Computed values

reaction Mo(acac)3* → Mo(CH3C(O)CC(CH3)O)(acac)2* + H* on Mo(110) precovered with 3.4 C2H5 per nm², 1.75 nm² cell, acac: acetylacetonate by rev-vdW-DF2 (remark: this method missed its lab check on clean surfaces' barriers) -> activation barrier from the adsorbed reactant 0.21 eV, energy of the transition state relative to the gas-phase reactant -3.65 eV, energy of the transition state less that on the clean surface, both relative to the gas 2.54 eV
reaction Ru(dmbd)(CO)3* → Ru(dmbd)(CO)2* + CO* on Ru(10-15) precovered with 5.9 O per nm², 1.69 nm² cell, dmbd: 2,3-dimethylbutadiene by optB88-vdW//rev-vdW-DF2 (remark: the same calculation in rev-vdW-DF2 missed its lab check on clean surfaces' barriers; the search may have missed a lower arrangement of the layer) -> activation barrier from the adsorbed reactant 0.12 eV, energy of the transition state relative to the gas-phase reactant -3.01 eV
CHCHCHCHCHC* → CHCCHCHCHC* + H* on Pt(111) by rev-vdW-DF2 (remark: this method missed its lab check) -> activation barrier from the adsorbed reactant 0.91 eV
the reaction Rh(C2H4)2* → Rh(C2H4)* + C2H4* on Al/Rh-terminated RhAl(110) precovered with 11.9 Al per nm², 1.01 nm² cell by RPBE//rev-vdW-DF2 -> activation barrier from the adsorbed reactant 0.84 eV, reverse activation barrier from the separately adsorbed products 1.53 eV
adsorbed CH2N → adsorbed HCN + adsorbed H on θ-CuAl2(101) with Al/Cu termination by rev-vdW-DF2 (remark: this method missed its lab check) -> activation barrier from the adsorbed reactant 1.08 eV
the reaction Al(CH3CH(CH2)CH3)Cl2* → Al(CH3CH(CH2)CH3)Cl* + Cl* on Al-terminated Ni2Al3(10-11) by RPBE//rev-vdW-DF2 -> activation barrier from the adsorbed reactant 0.33 eV, energy of the transition state relative to the gas-phase reactant -1.15 eV
Ir(hfac)(CO)2* → Ir(hfac)(CO)* + CO* on Ir(211) + 7.7 O/nm², 1.82 nm² cell, hfac: hexafluoroacetylacetonate by r2SCAN+rVV10//rev-vdW-DF2 (remark: the same calculation in rev-vdW-DF2 missed its lab check on clean surfaces' barriers; the barrier may be far too high, as the path may not begin at the reactant's lowest pose) -> activation barrier from the adsorbed reactant 0.67 eV, energy of the transition state relative to the gas-phase reactant -1.34 eV
reaction Si3H8* → SiH3SiH2* + SiH3* on Ru/Si-terminated CsCl-type RuSi(110) precovered with 2.1 tmm per nm², 0.97 nm² cell, tmm: trimethylenemethane by optB88-vdW//rev-vdW-DF2 (remark: the same calculation in rev-vdW-DF2 missed its lab check on clean surfaces' barriers; an adsorbate has partly split; it may split as it lands; the barrier may be far too high, as the path may not begin at the reactant's lowest pose; the layer rearranges into a higher form than its reference, and a lower one may exist) -> activation barrier from the adsorbed reactant 1.81 eV